{"compound": "Sr2ZnSbP", "space_group": "P21/m", "system": "at 300 K", "method": "r2SCAN+rVV10", "a-axis lattice thermal conductivity of a single 100 nm grain [W/m-K]": 1.0, "lattice thermal conductivity κL of an individual 100 nm crystallite along the b axis [W/m-K]": 2.8, "lattice thermal conductivity κL of an individual 100 nm crystallite along the c axis [W/m-K]": 1.0}